With LDA, we obtain for Ga on the Al site in orthorhombic Sc₂InAlN₄ (space group Pmm2) (1 out of 4) (remark: doubtful: it includes the strain energy of another functional's geometry) a substitutional energy of 2.1 eV.
Calculations on Ca substituting for Sr (next to 5 P and 1 Sn) in Sr4Sn2BiSbP4 (space group Fmm2) (1 in 8) with PBE yield a substitutional energy of 0.1 eV.
With PET-OMat-S+D3(BJ) (machine-learned potential), we obtain for Sb on the Si site in β-Si₃N₄ (1 out of 12) a substitutional energy of 6.4 eV.
Calculations on O substituting for N (site 4 of 4) in In3GaN4 (space group P3m1) (1 in 16) with PBEsol yield a substitutional energy of -2.2 eV.
With PET-MAD-S 1.6 (machine-learned potential), we obtain for Ca substituting for La in LaIn3 (space group Pm-3m) (1 in 8) a substitutional energy of 0.9 eV.
With r2SCAN, we obtain for Co on the Ga site in rhombohedral GaAlO₃ (space group R3̄) (1 out of 8) a substitutional energy of 3.0 eV.
Calculations on Ca substituting for Na (11-fold site) in hexagonal Na3Sb (space group P63/mmc) (1 in 18) with PBE+D3 (remark: doubtful: it includes the strain energy of another functional's geometry) yield a substitutional energy of -0.2 eV.
Calculations on Zr substituting for Y in hcp Y (space group P63/mmc) (1 in 36) with PBEsol yield a substitutional energy of 0.4 eV.
Calculations on Mo substituting for Nb in TiNbCo4 (space group F-43m) (1 in 4) with PBEsol yield a substitutional energy of 0.7 eV.
With PET-OMat-S (machine-learned potential), we obtain for Au substituting for Zn (site 1 of 2) in CdZn2Te3 (space group P3m1) (1 in 8) a substitutional energy of 1.1 eV.
Calculations on Sb substituting for Cd (next to 3 Se and 1 Te) in Cd2SeTe (space group R3m) (1 in 14) with PBE yield a substitutional energy of 2.1 eV.
Calculations on Se substituting for Sb in Al4SbAs3 (space group P-43m) (1 in 4) with r2SCAN+D3(BJ) (remark: doubtful: it includes the strain energy of another functional's geometry) yield a substitutional energy of -0.5 eV.